First-principles data

[HSE] Rh5VMg2B2 [P4/mbm], substitutional Ti impurity at the vanadium site (Ti_V), substitution level 1/4 (remark: doubtful): net spin magnetization integrated over the cell = 2.308 μB
[r²SCAN] TbC3O6H3 [R3m], neutral H vacancy (V_H), supercell size: 26 atoms: net spin magnetization integrated over the cell = 13 μB, maximum spin magnetic moment on a single atom = 5.846 μB
[mBEEF] ordered InTe0.375Se0.5S0.125 [P3m1], neutral In vacancy (V_In) (site 4 of 8), supercell size: 48 atoms (remark: doubtful): net spin magnetization integrated over the cell = 0.428 μB, maximum spin magnetic moment on a single atom = 0.041 μB
[r²SCAN] Cd7ZnSe5Te3 [P3m1], Bi substituting for Se (site 3 of 5), 1 in 15 (remark: doubtful: the moment doesn't fit the electron count, so bands are partly filled on this k-mesh): net spin magnetization integrated over the cell = 0.503 μB, maximum spin magnetic moment on a single atom = 0.127 μB
[r²SCAN] Al2Ga3N4P [Cm], substitutional Hg impurity at the Al site (Hg_Al) (site 1 of 2), substitution level 1/6 (remark: doubtful): net spin magnetization integrated over the cell = 0.333 μB, maximum spin magnetic moment on a single atom = 0.069 μB
[r2SCAN+D3(BJ)-ATM] ordered Mg0.25Cd0.25Zn0.5Se [I-42m], substitutional Cu impurity at the Mg site (Cu_Mg), substitution level 1/5: net spin magnetization integrated over the cell = 1 μB, maximum spin magnetic moment on a single atom = 0.318 μB
[TASK] Sr2SnSe4 [Ama2], P substituting for Se (4-fold site), 1 in 16: net spin magnetization integrated over the cell = 1 μB, maximum spin magnetic moment on a single atom = 0.307 μB
[r²SCAN] K3SiTe3 [C2/m], substitutional B impurity at the Si site (B_Si), substitution level 1/4: net spin magnetization integrated over the cell = 1 μB, maximum spin magnetic moment on a single atom = 0.176 μB
[GGA-PBEsol] CoGa2S4 [I-4], In substituting for Co, 20% In: net spin magnetization integrated over the cell = 11 μB, maximum spin magnetic moment on a single atom = 2.000 μB
[BLYP] Al2Sc3YN6 [P-3m1], neutral Y vacancy (V_Y), supercell size: 48 atoms (remark: doubtful: the moment doesn't fit the electron count, so bands are partly filled on this k-mesh): net spin magnetization integrated over the cell = 1.883 μB, maximum spin magnetic moment on a single atom = 0.220 μB
[GGA-PBEsol] SiO2 [P6322], Mg substituting for Si, 25% Mg: net spin magnetization integrated over the cell = 2 μB, maximum spin magnetic moment on a single atom = 0.439 μB
[TASK] MgLu2TiO6 [P21/c], neutral Li interstitial, 40-atom cell: net spin magnetization integrated over the cell = 1 μB, maximum spin magnetic moment on a single atom = 0.675 μB
[MS1] V3O7 [Pmmn], neutral O vacancy (Vac_O) (site 1 of 3), supercell size: 40 atoms: net spin magnetization integrated over the cell = 6 μB, maximum spin magnetic moment on a single atom = 1.524 μB
[GGA-PBEsol] SnTiS4 [I-4], substitutional Ga impurity at the Ti site (Ga_Ti), substitution level 1/5: net spin magnetization integrated over the cell = 0.972 μB, maximum spin magnetic moment on a single atom = 0.089 μB
[GGA-PBEsol] Zr2TiSiO8 [Cmm2], neutral Zr vacancy (site 2 of 2), 48-atom cell (remark: doubtful: the moment doesn't fit the electron count, so bands are partly filled on this k-mesh): net spin magnetization integrated over the cell = 2.517 μB, maximum spin magnetic moment on a single atom = 0.319 μB
[r²SCAN] 2H delafossite AlAgO2, substitutional Nb impurity at the Ag site (Nb_Ag), substitution level 1/8: net spin magnetization integrated over the cell = 2 μB
[r2SCAN+D3(BJ)] ordered Mg0.5Hg0.5S [I-42d], neutral Hg vacancy (V_Hg), supercell size: 40 atoms: net spin magnetization integrated over the cell = 1.991 μB, maximum spin magnetic moment on a single atom = 0.238 μB
[r2SCAN+D4] Cs2AgInCl6 [I4/mmm], Se substituting for Cl, 1 in 18: net spin magnetization integrated over the cell = 1 μB, maximum spin magnetic moment on a single atom = 0.555 μB
[r2SCAN+rVV10] β-TiAl2O5, substitutional Ni impurity at the Al site (Ni_Al), 25% Ni-doped: net spin magnetization integrated over the cell = 1 μB, maximum spin magnetic moment on a single atom = 0.871 μB
[GGA-PBEsol] chalcopyrite MgSiAs2 [I-42d], substitutional vanadium impurity at the Mg site, substitution level 1/10: net spin magnetization integrated over the cell = 3 μB, maximum spin magnetic moment on a single atom = 2.263 μB
[rVV10] gamma-InSe [R3m], substitutional Ni impurity at the In site (Ni_In) (site 2 of 2), substitution level 1/14 (remark: doubtful: the moment doesn't fit the electron count, so bands are partly filled on this k-mesh): net spin magnetization integrated over the cell = 1.25 μB, maximum spin magnetic moment on a single atom = 0.782 μB
[r2SCAN+rVV10] CrInO3 [R-3], neutral H interstitial (H_i), supercell size: 40 atoms: net spin magnetization integrated over the cell = 24.93 μB, maximum spin magnetic moment on a single atom = 3.122 μB
[GAM] orthorhombic LaInO3 [Pnma], Re substituting for In, 12.5% Re: net spin magnetization integrated over the cell = 2.004 μB, maximum spin magnetic moment on a single atom = 1.696 μB
[GGA-PBEsol] wurtzite CdSe, substitutional Nb impurity at the Cd site (Nb_Cd), 12.5% Nb-doped (remark: doubtful: the moment doesn't fit the electron count, so bands are partly filled on this k-mesh): net spin magnetization integrated over the cell = 2.594 μB, maximum spin magnetic moment on a single atom = 1.535 μB
[LDA+U] Ni2BaP2O8 [R-3], substitutional Sn impurity at the P site (Sn_P), substitution level 1/8 (remark: not the ground state): net spin magnetization integrated over the cell = 15 μB, maximum spin magnetic moment on a single atom = 1.708 μB
[r²SCAN] orthorhombic MgSiN2, substitutional Hf impurity at the Mg site (Hf_Mg), substitution level 1/8: net spin magnetization integrated over the cell = 2 μB, maximum spin magnetic moment on a single atom = 0.616 μB
[r²SCAN] MgSiO3 post-perovskite [Cmcm], substitutional Sc impurity at the Mg site (Sc_Mg), substitution level 1/6: net spin magnetization integrated over the cell = 1 μB, maximum spin magnetic moment on a single atom = 0.577 μB
[r2SCAN+D3(BJ)] In2AsSb [P1], neutral As vacancy (site 2 of 2), 32-atom cell (remark: doubtful): net spin magnetization integrated over the cell = 0.332 μB, maximum spin magnetic moment on a single atom = 0.031 μB
[HSE] CrCu4Se4 [I-42m], neutral Cu-on-Cr antisite defect (Cu_Cr), supercell size: 36 atoms: net spin magnetization integrated over the cell = 4.769 μB, maximum spin magnetic moment on a single atom = 3.156 μB
[r²SCAN] Cu2Sc2Ba3O5S2 [I4/mmm], neutral Sc-on-Cu antisite defect (Sc_Cu), supercell size: 28 atoms (remark: doubtful: the moment doesn't fit the electron count, so bands are partly filled on this k-mesh): net spin magnetization integrated over the cell = 0.625 μB, maximum spin magnetic moment on a single atom = 0.329 μB
[r²SCAN] ordered In0.25Ga0.75P0.5Sb0.5 [R3m], neutral Sb vacancy (V_Sb) (next to 1 Ga and 3 In), supercell size: 32 atoms (remark: doubtful: the moment doesn't fit the electron count, so bands are partly filled on this k-mesh): net spin magnetization integrated over the cell = 0.793 μB, maximum spin magnetic moment on a single atom = 0.067 μB
[r²SCAN] α-Ga2O3, substitutional Pd impurity at the Ga site (Pd_Ga), substitution level 1/16: net spin magnetization integrated over the cell = 1 μB, maximum spin magnetic moment on a single atom = 0.602 μB